{"formula": "gallium(III) nitride", "sg": "P63mc, #186", "case": "Si substituting for Ga at an a-type threading edge dislocation (TED), Burgers vector 1/3⟨11-20⟩, line along [0001], glide plane (1-100), core structure: 8 ring, one defect per 10.4 Å of line", "xc": "r²SCAN", "remark": "this method missed its lab check in Si; the clean core has a lower form, which was corrected for", "binding energy to the dislocation in charge state +1 (positive = attractive) [eV]": 1.05}
{"formula": "elemental silicon", "sg": "Fd-3m, #227", "case": "Si-site Sb impurity at the 90-degree Shockley partial dislocation, Burgers vector 1/6⟨112⟩, line along ⟨110⟩, glide plane (111), core structure: glide set, with the single-period reconstruction, one defect per 15.4 Å of line", "xc": "HSE06 on r²SCAN geometries", "remark": "the same calculation in r2SCAN missed its lab check", "dislocation binding energy for a Fermi level 0.1 eV above the valence band maximum, positive if attractive [eV]": 0.28, "dislocation binding energy for a Fermi level 0.98 eV above the valence band maximum, positive if attractive [eV]": 0.48}
{"formula": "molybdenum", "sg": "Im-3m, #229", "case": "Al substituting for Mo at a ⟨100⟩ edge dislocation, slip vector ⟨100⟩ on (011), line sense along ⟨011⟩, one defect per 8.9 Å of dislocation length", "xc": "GGA-PBEsol", "remark": "the same calculation in r2SCAN missed its lab check in other metals", "defect–dislocation interaction energy, with attraction counted as positive [eV]": 0.80}
{"formula": "carborundum", "sg": "P63mc, #186", "case": "B substituting for C at an a-type threading edge dislocation (TED), 4H polytype, b = 1/3⟨11-20⟩, line direction [0001], slip plane (1-100), lowest-energy core found, defect spacing 10.1 Å along the line", "xc": "r²SCAN", "remark": "this method missed its lab check in Si; may not be converged with the cell's size; a better reconstructed core would probably bind less", "E_b to the dislocation (E_b > 0 attractive), E_F at midgap, q_core = 0, q_bulk = -1 [eV]": 3.14, "binding energy to the dislocation in charge state 0 (positive = attractive) [eV]": 4.10, "binding energy to the dislocation in charge state -1 (positive = attractive) [eV]": 2.66}
{"formula": "gallium(III) arsenide", "sg": "F-43m, #216", "case": "copper on the gallium sublattice at the Ga-core 90° Shockley partial dislocation, Burgers vector 1/6⟨112⟩, line along ⟨110⟩, glide plane (111), core structure: glide set, with the double-period reconstruction, one defect per 16.0 Å of line", "xc": "dielectric-dependent r²SCAN hybrid on r²SCAN geometries", "remark": "the same calculation in r2SCAN missed its lab check in Si", "E_b to the dislocation (E_b > 0 attractive), E_F at midgap, q_core = 0, q_bulk = -2 [eV]": 0.73}
{"formula": "germanium", "sg": "Fd-3m, #227", "case": "P_Ge at the perfect screw dislocation, Burgers vector 1/2⟨110⟩, line along ⟨110⟩, core structure: glide set, reconstructed with a double period, one defect per 16.1 Å of line", "xc": "HSE06 on r²SCAN geometries", "remark": "the same calculation in r2SCAN missed its lab check in Si; the clean core has a lower form, which was corrected for; an electronic state is unsure", "dislocation binding energy for a Fermi level 0.17 eV above the valence band maximum, positive if attractive [eV]": 0.19, "dislocation binding energy for a Fermi level 0.42 eV above the valence band maximum, positive if attractive [eV]": 0.20}
{"formula": "metallic rhodium", "sg": "Fm-3m, #225", "case": "P solute substituting for Rh at the 60° dislocation with Burgers vector 1/2⟨110⟩, 1/2⟨110⟩(111) slip system, dislocation line along ⟨110⟩, one defect every 8.0 Å along the dislocation", "xc": "GGA-PBEsol", "remark": "the same calculation in r2SCAN missed its lab check in other metals", "defect–dislocation interaction energy, with attraction counted as positive [eV]": 0.96}
{"formula": "Cu", "sg": "Fm-3m", "case": "Ga on Cu's site at the 1/2⟨110⟩ edge dislocation, Burgers vector 1/2⟨110⟩, line along ⟨112⟩, glide plane (111), one defect per 8.7 Å of line", "xc": "GGA-PBEsol", "remark": "the same calculation in r2SCAN missed its lab check", "defect–dislocation interaction energy, with attraction counted as positive [eV]": 0.13}